Computed values

GaGeTe (R-3m, #166), sheet, 2 layers | HSE | ionization potential: 4.96 eV
pyrite-type SnO2 (Pa-3), (001) surface, 10.3 Å film | GGA-PBE | ionization potential: 7.35 eV [observed: SnO2 (P42/mnm): ionisation energy = 8.6 eV]
In2SeS (R3m, #160), sheet, 2 layers | DFT-LDA (remark: doubtful) | ionization potential: 6.19 eV
ZrTiO4 (I-4m2), (100) surface, 5.9 Å film | GGA-PBE | ionization potential: 6.64 eV
GeTe, (11-20) film, about 8 Å thick, with Cd for the outermost Ge | DFT-LDA | ionization potential: 5.14 eV
InScZnO4(11-20) (R3m, #160), 6.8 Å film | GGA-PBEsol | ionization potential: 5.48 eV
Sr2HfZrO6 (I4/m), (100) surface, 11.6 Å film | GGA-PBE | ionization potential: 5.93 eV
In2PSb (R3m), (11-20) surface, 4.4 Å film | GGA-PBEsol | ionization potential: 5.09 eV
Rb2ClI(110) (P4/mmm, #123), 14.6 Å film | HSE06@PBE | ionization potential: 5.79 eV
SnBiSbTe4 (R3m, #160), sheet, 2 layers | HSE03 (remark: doubtful) | ionization potential: 5.00 eV
InGaSeTe (P3m1), sheet, 3 layers | HSE (remark: doubtful) | ionization potential: 5.38 eV
InGa2SbAs2 (P3m1), (11-20) surface, 4.3 Å film | PBE+D3 | ionization potential: 5.10 eV
wurtzite AlN(11-20), 6.3 Å film | vdW-DF-cx | ionization potential: 5.89 eV [observed: AlN (P63mc): ionisation energy = 9.5 eV (air-exposed epitaxial film, unchanged after sputter and anneal, synchrotron ARUPS)]
Ge5SiP6 (Cm), sheet, 1 layer | PBE0@PBE | ionization potential: 6.34 eV
SnPtS4, sheet | GGA-PBEsol | ionization potential: 6.07 eV
MoSSe (Cm, #8), sheet, 5 layers | PBE+D3(BJ) (remark: doubtful) | ionization potential: 5.13 eV
In5GaTe2Se4, sheet | HSE06@PBE | ionization potential: 6.08 eV
CdI2-type HfSe2, sheet, 3 layers | GGA-PBEsol | ionization potential: 5.52 eV
Pt2SSe3 (Pm, #6), sheet, 1 layer | DFT-LDA (remark: doubtful) | ionization potential: 5.81 eV
ZnTiO2Cl2, S substituting for Cl (SCl) (next to 2 Ti) in a sheet, 1 in 8 | GGA-PBEsol (remark: doubtful) | ionization potential: 7.48 eV
K2PtS2(010) (Immm, #71), 13.7 Å film | DFT-LDA | ionization potential: 4.23 eV
ZrSSe (P-3m1, #164), sheet, 4 layers | rev-vdW-DF2 | ionization potential: 6.07 eV
GaN, (10-10) film, about 11 Å thick, with Sc for the outermost Ga | GGA-PBEsol | ionization potential: 3.60 eV
cinnabar HgTe(10-10), 14.9 Å film | HSE06@PBE | ionization potential: 5.55 eV [observed: HgTe (F-43m): ionisation energy = 5.5 eV (photoelectric threshold)]
Zn2SeTe(11-20) (P3m1, #156), 8.3 Å film | GGA-PBEsol | ionization potential: 5.51 eV
Cs2PtC2(11-20) (P-3m1, #164), 8.4 Å film | HSE06@PBE | ionization potential: 2.87 eV
ScInN2(110) (P4/mmm, #123), 4.6 Å film | DFT-LDA | ionization potential: 4.16 eV
Bi2OS2 (P4/nmm, #129), sheet, 2 layers | r2SCAN+D3(BJ) | ionization potential: 5.09 eV
BiSbSeTe2 (R3m, #160), sheet, 1 layer | PBE0@PBE (remark: doubtful) | ionization potential: 5.46 eV
Li3Bi(0001) (P63/mmc, #194), 4.3 Å film | GGA-PBE | ionization potential: 2.99 eV [observed: Li3Bi (Fm-3m): ionisation energy = 3.6 eV (photoemissive threshold)]
InAs, (110) film, about 9 Å thick | MS2 | ionization potential: 5.05 eV
CaCl2, (111) film, about 8 Å thick, with F for the outermost Cl | GGA-PBE | ionization potential: 6.18 eV